Simulation summary

Formula & Symmetry & Case & Method & Heat of solution of La on Ti's site [eV] & Heat of solution of La on Ti's site at saturation [eV] & Change of volume by one atom of La on Ti's site [Å³] \\
\hline
TiCoPt2 & P4/mmm & dilute La solute & DFT (r2SCAN) & 0.44 & 2.69 & 15.1 \\